orthorhombic NiTh5N4 in No. 63, (131) surface, no spin / r²SCAN / surface formation energy: 1.3 J m-2
rhombohedral KClF6 in No. 148, (11-20) surface / r²SCAN / surface formation energy: 0.1 J m-2
trigonal MnCr2VTe6 in No. 163, (2-1-11) surface / r²SCAN / surface formation energy: 0.5 J m-2
cubic MnFe2 in No. 227, (111) surface / r²SCAN / surface formation energy: 2.2 J m-2
beta-tellurium(IV) oxide in No. 61, (100) surface / r²SCAN+rVV10 / surface formation energy: 0.2 J m-2
cubic CaMgCu4 in No. 216, (331) surface / r²SCAN / surface formation energy: 1.2 J m-2
tetragonal zinc orthosilicate in No. 91, (001) surface / r²SCAN (remark: may be polar) / surface formation energy: 1.6 J m-2
tetragonal titanium(IV) oxide in No. 122, (301) surface / r²SCAN / surface formation energy: 1.1 J m-2 [measured: TiO2 (rutile, P42/mnm): mean surface energy = 2.2 J/m² (calorimetry)]
MnFeAl in P63/mmc, (0001) surface / r²SCAN (remark: perhaps lowered by a distortion) / surface formation energy: 1.9 J m-2
hexagonal Fe3Ni17Ge4 in No. 189, (21-30) surface / r²SCAN / surface formation energy: 1.9 J m-2
Zn2Co3MoS8 in P-43m, (111) surface, no spin / r²SCAN (remark: may be polar) / surface formation energy: 1.2 J m-2
orthorhombic FeAsTe in No. 18, (001) surface, no spin / r²SCAN / surface formation energy: 1.0 J m-2
Fe3Si in Pm-3n, (211) surface / r²SCAN / surface formation energy: 2.1 J m-2
orthorhombic mercury difluoride in No. 64, (151) surface / r²SCAN (remark: perhaps lowered by a distortion) / surface formation energy: 0.4 J m-2
orthorhombic ZrTiVMnGe2 in No. 26, (011) surface / r²SCAN / surface formation energy: 2.0 J m-2
monoclinic CuCoSe2 in No. 8, (11-3) surface / r²SCAN / surface formation energy: 0.4 J m-2
tetragonal Be4As2S in No. 137, (100) surface / r²SCAN+rVV10 / surface formation energy: 0.8 J m-2
cubic Ti4Ni3Sn4 in No. 215, (100) surface, no spin / r²SCAN / surface formation energy: 1.4 J m-2
tetragonal AgCu2AsS4 in No. 121, (101) surface / r²SCAN / surface formation energy: 0.4 J m-2
Ti2Mn4AlSi in P4/mmm, (112) surface / r²SCAN / surface formation energy: 1.8 J m-2
monoclinic ordered K0.75Na0.25AgNO3F in No. 6, (021) surface / r²SCAN / surface formation energy: 0.2 J m-2
tetragonal Cs3MnCl5 in No. 140, (110) surface / r²SCAN+U+rVV10 / surface formation energy: 0.3 J m-2
triclinic Mg3MoN4 in No. 1, (101) surface / r²SCAN (remark: may be polar) / surface formation energy: 1.3 J m-2
tetragonal Sr3YCu8O16 in No. 81, (120) surface / r²SCAN / surface formation energy: 1.2 J m-2